Computed values

Ni₂P₂Y (space group I4/mmm, #139) / DFT-PBEsol / resistivity of a square wire of width 8 nm at 300 K 25.2 μΩ·cm
CaOsSi (space group P4/nmm, #129) / DFT-PBEsol / resistivity of a square wire of width 8 nm at 300 K 48.8 μΩ·cm
P₂Re₃SiZr₃ (space group P-62m, #189) / DFT-PBEsol / resistivity of a square wire of width 8 nm at 300 K 42.6 μΩ·cm
LaGaSi (space group I41md) / DFT-PBEsol / resistivity of a square wire of width 8 nm at 300 K 106.2 μΩ·cm